DFT results

compound	case	theory	remark	harmonic frequency [cm-1]
amorphous SiO2 with 4.1 OH/nm²	band of the bend of OH bonded to Si (mixed with the motion of the slab's own bonds; the 3rd highest in wavenumber of 3 such; one mode per cell) at the reacting site before the step O-H* + O-MoOCl3* → (O)2MoOCl2* + HCl (earlier: MoOCl4 binds at O-H and loses Cl as HCl), A_cell = 1.5 nm²	DFT-PBEsol	such values missed their lab check in r2SCAN+rVV10; one small patch, and a learned potential made the glass	836